Calculated properties

HSE06 run on nitrided SiO2 on 4H-SiC(11-20), Si atom (bonded to 1 H at 1.48 Å, 1 N at 1.77 Å and 2 C at 1.91 to 1.92 Å; 3.4 Å from the defect's centre; 0.7 Å into the 4H-SiC from the interface) at interstitial H (charge +1; at the interface) in a stack (remark: one small model of the interface) finished: q_IAO(Si) in the ground state = 1.02 e
r2SCAN+rVV10 run on one N atom on free-standing graphene with a divacancy whose 4 rim atoms each carry one H (remark: an electronic state is unsure; a trap on the path costs more to leave; assumes that the spin changes freely) finished: ZPE correction to the sheet-crossing activation energy from the adsorbed state = -0.05 eV
r2SCAN+rVV10 run on short-circuited TiN(111)/Al0.67Sc0.33N(0001)/TiN(111) capacitor with a wurtzite film and Ti-terminated electrodes, 8 cation planes thick, ordered alloy with zigzag chains of the rarer cation, rock-salt TiN strained to fit the film, abrupt single-domain model, polarized from bottom to top, with one added N atom in the layer of cation plane 5 from the bottom, one per 55 Å², neutral cell, planes counted from the interface that the polarization points away from (remark: not checked against measurements; the electrode is strained by up to 5.6%) finished: mean QTAIM charge of the cations in cation plane 7 = 2.23 e, mean QTAIM charge of the cations in cation plane 8 = 1.82 e
r2SCAN+rVV10 run on freestanding (111)-oriented monoclinic HfO2 (P21/c) thin film with a thickness of 6 cation layers, bare, doped with 1 Al for Hf and 1 interstitial H per 49 Å² cell, dopants in the second cation layer (remark: not checked against measurements) finished: ⟨ECoN⟩ of Al = 4.0, mean Al bond distance = 1.783 angstrom, mean Bader charge qB of aluminum = 2.48 e, shortest Al–H distance = 2.54 angstrom, mean bond-vector change far from the dopant atoms = 0.04 angstrom
HSE06 on r2SCAN geometries run on elemental silicon (space group Fd-3m), O_Si at a Lomer edge dislocation, Burgers vector 1/2⟨110⟩, line along ⟨110⟩, glide plane (001), core structure: 5/7 ring, one defect per 15.4 Å of line (remark: not checked against measurements; the crystal between the cell's cores is strongly sheared) finished: equilibrium charge state q at the dislocation core for EF = E_VBM + Eg/2 = 0.00 e, equilibrium charge state q in the bulk for EF = E_VBM + Eg/2 = 0.00 e, ε(0/-1) − E_VBM in the bulk = 0.81 eV
transition-state theory on RPBE with PBEsol's prefactor run on single H adatom on the Hf(0001) surface (remark: the same calculation in r2SCAN+rVV10 missed its lab check on barriers; the slab's magnetism may be an artefact) finished: k_hop per path along the easiest direction (T = 25 °C) = 5.8e+08 s⁻¹, k_hop per path along the easiest direction (T = 100 °C) = 4.6e+09 s⁻¹, k_hop per path along the easiest direction (T = 250 °C) = 4.9e+10 s⁻¹, k_hop per path along the easiest direction (T = 400 °C) = 1.9e+11 s⁻¹
LAK ΔSCF on r2SCAN geometries run on amorphous In-Ga-Zn oxide (In:Ga:Zn = 1:3:2), O atom (neighbours Zn at 1.90 Å (which has 4 O), Ga at 1.91 Å (5 O), In at 2.16 Å (5 O); 2.44 Å from the defect) at interstitial H (charge -1; as H on metal; nearest metals In at 1.9 Å, Ga at 1.9 Å, Zn at 2.0 Å, Ga at 3.1 Å and Ga at 3.3 Å) (remark: not checked against measurements; a learned potential made the glass; usually not the lowest form at this charge; without the cell's charged background, about 0.2 eV higher per unit of positive charge) finished: core-electron binding energy shift ΔCEBE of O 1s from the O mean in the defect-free film = -1.03 eV
r2SCAN+rVV10 run on Ruddlesden-Popper Sr4Ti3O10 with 1 La_Sr + 1 Sc_Ti in a supercell of 2 formula units, lowest arrangement found, stress-free, space group P1 (remark: not checked against measurements; the Ruddlesden-Popper cell can't hold tilts that may lower it) finished: effective coordination number (ECoN) of La = 9.6, max. La displacement from ideal site = 0.10 angstrom, mean bond distance around Ti = 1.952 angstrom, minimum Ti bond distance d_min = 1.910 angstrom, effective coordination number (ECoN) of Ti = 5.9, max. Ti displacement from ideal site = 0.11 angstrom